Computed values

We ran a mean-field microkinetic model on r2SCAN+rVV10//rev-vdW-DF2 (worse than guessing on published processes) on the Ni(tmeda)Cl₂/SiHCl₃/H₂ thermal ALD process for NiSi on Ni/Si-terminated NiSi(111) (doses: 10 Pa for 2 s then 100 Pa for 10 s then 100 Pa for 10 s, with 5 s purges, tmeda: tetramethylethylenediamine) (remark: this model missed its lab check; growth from the precursor alone may be false; the model has no sink for the precursor's carbon, so any that stays limits growth; some by-products' volatility is assumed; the precursor may be bound too weakly, as this method favours another spin; no growth of NiSi; that may be false, as this functional puts deposition too far uphill) and found that its net Ni gain per ALD cycle at a substrate temperature of 100 °C is 0.00 atoms/nm² and its net Si gain per ALD cycle at a substrate temperature of 100 °C is 0.00 atoms/nm².
When thermal ALD of Ni2Si on Ni-terminated δ-Ni2Si(100) (axes b < a < c) from Ni(tmeda)Cl2, then SiH2I2 (doses: 10 Pa for 2 s then 100 Pa for 10 s, with 5 s purges, tmeda: tetramethylethylenediamine) is calculated with a mean-field microkinetic model on RPBE//rev-vdW-DF2 (worse than guessing on published processes) (remark: this model missed its lab check; growth from the precursor alone may be false; the model has no sink for the precursor's carbon, so any that stays limits growth; some by-products' volatility is assumed; the precursor may be bound too weakly, as this method favours another spin; saturation is unsure, as dense layers rebuild the surface; self-limited growth, off the film's composition; the amount may depend on the film's assumed reach), the net Ni gain per ALD cycle at a substrate temperature of 100 °C is 14 atoms/nm², the net Si gain per ALD cycle at a substrate temperature of 100 °C is 29 atoms/nm², the net Ni gain per ALD cycle at a substrate temperature of 200 °C is 16 atoms/nm², the net Si gain per ALD cycle at a substrate temperature of 200 °C is 19 atoms/nm², the net Ni gain per ALD cycle at a substrate temperature of 300 °C is 15 atoms/nm² and the net Si gain per ALD cycle at a substrate temperature of 300 °C is 18 atoms/nm².